{"formula": "In2Al5As7", "sg": "Cm", "case": "neutral As-on-In antisite (site 2 of 2), 42-atom cell", "xc": "HLE17", "calculated maximum bandgap in the neighbourhood of the Fermi energy [eV]": 0.960, "calculated E_gap (HOMO-LUMO) [eV]": 0.960}
{"formula": "triclinic tantalum platinum germanide Ta4Pt5Ge5", "sg": "No. 1", "case": "Si_Ge (9-fold site), 1 in 10", "xc": "SCAN0", "calculated maximum bandgap in the neighbourhood of the Fermi energy [eV]": 2.460, "calculated E_gap (HOMO-LUMO) [eV]": 2.460}